DFT results

* orthorhombic Ga₄AlAsSb₄ (space group Imm2): r2SCAN lattice constant a 4.282 Å, lattice constant b 4.284 Å, lattice constant c 30.24 Å, density 5.196 g/cm³, mean distance to the nearest neighbour 2.609 Å
* cubic Ca₂HfFeO₆ (space group Fm3̄m): HSE12 net moment 0.20 μB/atom
* ZnPb2SnS4 (space group C2/m): PBEsol density 6.659 g/cm³, mean distance to the nearest neighbour 2.650 Å, lattice constant a 13.29 Å, lattice constant b 4.007 Å, lattice constant c 6.929 Å, β of the conventional cell 100.8 °
* trigonal Hf₉Ta₂NbO₃ (space group P3̄m1), -2.25% strain along the [0001] axis, no transverse cell relaxation: PBEsol+DMFT largest lasting moment of a d shell in the paramagnet 0.121 μB, largest instantaneous moment of a d shell 1.746 μB, mass enhancement of the quasiparticles 1.017
* rhombohedral BaSrTl₂I₆ (space group R3), +4.5% strain along the [0001] axis, no transverse cell relaxation: PBEsol hole mass (harmonic mean over directions) 0.890 m_e, median energy of the optical transitions 5.495 eV, energy relative to the unstrained cell 4.150 meV/atom, uniaxial stress, positive in tension 0.653 GPa
* rhombohedral Ti₂CoPtSi₂ (space group R3m): vdW-DF-cx (remark: doubtful: it includes the strain energy of another functional's geometry) energy of formation -0.50 eV/atom
* orthorhombic Zn₅Sc₃ (space group Cmmm): PET-OMAD-S (machine-learned potential) shear modulus (Hill average) 37.09 GPa, Young's modulus (Hill average) 96.14 GPa, Poisson's ratio (Hill average) 0.296, longitudinal speed of sound in a polycrystal 4.753 km/s, transverse speed of sound in a polycrystal 2.559 km/s, elastic Debye temperature 331.3 K
* monoclinic Hf₃SnO₂ (space group C2/m): HSEsol density of states within about 0.4 eV of the Fermi level 0.275 states/eV per atom